Crystal & Symmetry & System & Theory & Remark & Result & experiment \\
\hline
trigonal Ba$_{2}$Au & P-3m1 & - & HSE06 & - & atomic volume 51.6 Å^3/atom & - \\
tetragonal SrCaSF$_{2}$ & I4mm & SL with (m, n) = (1, 1) & AFQMC & - & cohesive energy of the solid 5.069 eV/atom & - \\
cubic CrSnO$_{4}$ & P2$_{1}$3 & - & r²SCAN & - & density ρ 4.487 g/cm³; avg. NN distance r$_{NN}$ 1.735 Å; a-axis length 7.030 Å; ⟨d$_{NN}$⟩ (Cr site, 4-fold coordination) 1.646 Å & - \\
orthorhombic lithium aluminum tetrafluoride (LiAlF$_{4}$) & Cmmm & - & HSE12 & - & calculated lowest direct bandgap 10.83 eV & - \\
orthorhombic ordered Ga$_{0.8}$Al$_{0.2}$Sb & Imm2 & - & r2SCAN+D3(BJ) & - & E$_{f}$ -0.21 eV/atom & - \\
monoclinic SrGdO$_{4}$ & Cm & - & r²SCAN & - & atomic volume 15.4 Å^3/atom & - \\
monoclinic CaBiS$_{2}$Br & C2/m & - & rev-vdW-DF2 & - & polycrystalline shear wave velocity 1.988 km/s; Debye temperature (elastic) 219.5 K & - \\
tetragonal BaNiGe & P4/nmm & lattice parameters set to CaNiGe values & LDA & - & electronic density of states near the Fermi level (within about 0.2 eV) 0.827 states/eV per atom & - \\
tetragonal Ti$_{2}$As$_{3}$S & P4mm & - & r²SCAN & - & 300 K lattice-scattering resistivity in the basal plane 31.88 μΩ-cm; phonon contribution to the c-axis resistivity at 300 K 566.9 μΩ-cm; λ 0.457; average distance an electron travels between collisions at 300 K 5.383 nm & - \\
tetragonal KSrHf$_{2}$O$_{6}$ & P4/mmm & - & SevenNet-0 (machine-learned potential) & - & atomic volume 14.4 Å^3/atom & - \\
monoclinic LuSbCl$_{6}$ & C2 & - & MACE-MPA-0+D3(BJ) (machine-learned potential) & - & atomic volume 29.6 Å^3/atom & - \\
tetragonal ordered PtNiGe$_{0.5}$Si$_{0.5}$ & P4mm & - & r²SCAN & - & resistivity ρ at 300 K 10.6 μΩ-cm & - \\
YNbN2 & P63/mmc & +4.5% biaxial strain in the (0001) plane & mBEEF & - & calculated lowest direct bandgap 0.626 eV & - \\
tetragonal MoRu$_{4}$Al$_{3}$ & P4/mmm & - & PET-OMat-S (machine-learned potential) & - & stiffness matrix element C44 101.1 GPa; Voigt-Reuss-Hill Poisson ratio ν$_{VRH}$ 0.293; longitudinal sound velocity v$_{l}$ (polycrystalline) 6.499 km/s; polycrystalline shear wave velocity 3.518 km/s; Debye temperature (elastic) 486.3 K & - \\
rhombohedral BaSrLaRuO$_{6}$ & R3 & - & HSE06 & not the ground state & largest on-site spin moment 1.891 μ_B & - \\
tetragonal Lu$_{3}$RhNi$_{2}$ & P4/mmm & - & HSE12s & - & electronic density of states near the Fermi level (within about 0.2 eV) 0.450 states/eV per atom & - \\
D03 Fe$_{3}$Ga & - & under 2 GPa & HISS & - & calculated band-gap energy 0.00 eV & - \\
rhombohedral RbLiTlSb & R3m & - & r2SCAN-L & - & atomic volume 34.1 Å^3/atom & - \\
tetragonal Na$_{2}$SrSnTe$_{4}$ & I-42m & - & GGA-PBEsol & - & K$_{0}$ 25 GPa & - \\
Zn8SeTe7 & P3m1 & -1% biaxial strain in the (10-10) plane & r²SCAN & - & calculated lowest direct bandgap 1.186 eV & - \\
monoclinic ordered BaTe$_{0.6}$S$_{0.2}$Se$_{0.2}$ & Cm & - & GGA-PBEsol & - & E$_{f}$ -1.90 eV/atom & - \\
tetragonal Ta$_{4}$Al & I4/m & - & HSE06 & - & electronic density of states near the Fermi level (within about 0.2 eV) 0.407 states/eV per atom & - \\
hexagonal FrScTe$_{2}$ & P6$_{3}$/mmc & - & GGA-PBEsol & doubtful & average high-frequency dielectric constant 8.806; n$_{∞}$ (orientational average) 2.967 & - \\
NaNbO3 & R3m & - & HSE06 & - & calculated band-gap energy 3.79 eV & NaNbO3 (Pbcm): band gap = 3.4 eV (photoconductivity) \\